Simulation summary

| compound | case | method | mean bond length from Sn to the ligand's ring N [Å] | mean bond length from Sn to water [Å] | number of hydrogen bonds donated to the outer waters | number of hydrogen bonds accepted from the outer waters |
|---|---|---|---|---|---|---|
| aqueous species Sn(C3H4N2)2(H2O)2²⁺ | seesaw, singlet, ligand bound by 2 ring N, protonated at ring N ×2; ligand, in any protonation state: imidazole | B3LYP-D4/C-PCM with 12 explicit outer waters | 2.259 | 2.442 | 6 | 1 |